thermal ALD of Rh on Rh(111) from Rh(C2H4)2(acac), then HI, then H2, doses: 10 Pa for 2 s then 100 Pa for 10 s then 100 Pa for 10 s, with 5 s purges, acac: acetylacetonate; a mean-field microkinetic model on r²SCAN+rVV10//rev-vdW-DF2 (worse than guessing on published processes) (remark: this model missed its lab check; the model has no sink for the precursor's carbon, so any that stays limits growth; no sign that the precursor is stable; the slab's lower magnetic state isn't used); upper bound of the ALD temperature window, 50–400 °C scan 400 °C